1. Cr2 Ni1 S4 (Fd-3m), neutral missing sulfur atom (V(S)), 28-atom cell: r2SCAN meta-GGA (remark: doubtful) density of states within about 0.4 eV of the Fermi energy 0.417 states/eV per atom, spin polarisation in the vicinity of the Fermi level 88.87 %, net magnetic moment of the simulation cell (spin only) 18.01 Bohr magnetons, largest atomic spin magnetic moment 2.976 Bohr magnetons
2. FrLiZnPo2 (I-4m2): r2SCAN meta-GGA electron effective mass m* 0.11 mₑ